At the PBE level, the (11-20) surface of PbCdSeTe (R3m) (d_slab = 8.7 Å) shows a ⟨dNN⟩ of 2.702 angstrom, a geometric slab thickness excluding atomic radii of 7.912 angstrom and a smallest interatomic separation of 2.574 angstrom.